Calculated properties

Within HISS+SOC, Hf3TaS2Te3Se3 (Pm, monoclinic) (remark: doubtful: it includes the strain energy of another functional's geometry) is found to have an E_mix (ref. Hf3TaS2Se6 and Hf3TaS2Te6, both P2/m) of 10.29 meV per atom.